Calculated properties

Calculations on Gd3Cu4Sn4 [Immm, No. 71] with r²SCAN yield a ρλ product along the least favorable axis of 49.1 ×10⁻¹⁶ Ω m². With r²SCAN, we obtain for YIr2Ga2 [I4/mmm, No. 139] a ρλ product along the least favorable axis of 11.4 ×10⁻¹⁶ Ω m². With r²SCAN, we obtain for ZrRh6Ge3P [P-6m2, No. 187] a ρλ product along the least favorable axis of 19.7 ×10⁻¹⁶ Ω m². Calculations on MnZn5 [Amm2, No. 38] with r²SCAN yield a ρλ product along the least favorable axis of 21.5 ×10⁻¹⁶ Ω m².